Calculated properties

formula	system	functional	quadrupole coupling eQVzz/h of ⁶⁹Ga [MHz]	net spin on the atom (in its Voronoi cell) [electrons]
GaN	In substitutional on Ga adjacent to the Ga vacancy, charge 0, spin 3/2, about Cs symmetry, nucleus: Ga with 4 N at 1.92 to 1.94 Å, 1.94 Å from the atom with the most spin, mean of 2 alike	r2SCAN on HSE06 geometries	11.7	-0.006